Simulation summary

crystal	symmetry	system	method	remark	result
Cu₂ZnSnS₄	P4̄2m	(001) plane strained biaxially by -2.4%	DFT-HSE06	-	calculated minimum direct band gap 1.224 eV; ΔE vs. the undeformed cell 6.735 meV atom⁻¹; average in-plane normal stress (+ tensile, − compressive) -2.263 GPa
HfScAu8Zn2	P-1	at 4.5 GPa	DFT-HSE06	-	density of states within about 0.4 eV of the Fermi energy 0.276 states/eV per atom
Ca₂PdNiZn	Imm2	5 GPa	vdW-DF-cx	-	V/N 18 Å^3/atom
BaCaMgTe₃	Cmcm	-	GLLB-SC	-	reciprocal of the direction-averaged inverse hole effective mass 0.542 m_e
MnCoRhSn	Pmmm	-	DFT-HSE06	doubtful: it relaxed to a cell whose proportions differ from the given one's by over 8%	aggregate compressional wave velocity VP 4.878 km/s; vt (polycrystal) 2.631 km/s; ΘD (elastic) 352.8 K
WH	P6₃/mmc	-	DFT-r2SCAN	-	V/N 9 Å^3/atom
LuZrF₆	Fm3̄m	-	DFT-PBEsol	without LO-TO splitting	ω_max(Γ) 561 1/cm
NaPS₂	C2/c	-	TASK	-	reciprocal of the direction-averaged inverse hole effective mass 0.979 m_e
TmAgSe₂	P4̄2₁m	-	MACE-MPA-0 (machine-learned potential)	-	Hill shear modulus 26.89 GPa; Hill-averaged Young's modulus 68.17 GPa; elastic stiffness c11 80.29 GPa; elastic stiffness c12 34.80 GPa; elastic stiffness c13 33.82 GPa; elastic stiffness c33 74.99 GPa
CaNiGe	P4/nmm	-	WC	-	density of states within about 0.2 eV of the Fermi energy 0.721 states/eV per atom
ZnAl₂SiN₄	I4̄2m	-	GW (G0W0@r2SCAN)	-	calculated minimum direct band gap 5.119 eV
LiSnAs	R3̄m	-	DFT-PBEsol	-	Hill shear modulus 28.41 GPa; Hill-averaged Young's modulus 70.02 GPa; elastic stiffness c11 88.09 GPa; elastic stiffness c12 32.70 GPa; elastic stiffness c13 24.58 GPa; elastic stiffness c33 60.89 GPa
LaNiZnSi	R3m	-	DFT-PBEsol	-	lowest zone-centre optic mode frequency (negative when imaginary) 117.0 1/cm; phonon-induced electrical resistivity parallel to the basal plane at 300 K 36.08 micro-ohm cm; ρc (phonon-limited, 300 K) 88.22 micro-ohm cm; λe-ph 0.704; electronic MFP λe (T = 300 K) 4.189 nm
In₂AlPSb₂	Cm	1 GPa	DFT-HSE06	-	lowest zone-centre optic mode frequency (negative when imaginary) 52.10 1/cm
RhPt	P4/mmm	-	WC	-	density of states within about 0.2 eV of the Fermi energy 1.780 states/eV per atom
Cs₂Be₂Br₃Cl₃	P1	-	r2SCAN+D4	-	⟨ε∞⟩ 2.599; isotropically averaged refractive index n(λ → ∞) 1.612